Calculated properties

We ran HISS+SOC on Ti3Cu (No. 223) (keeping the Ti3Au lattice) (remark: without LO-TO splitting) and found that its highest phonon wavenumber at q = 0 (without LO–TO splitting) is 298 cm⁻¹.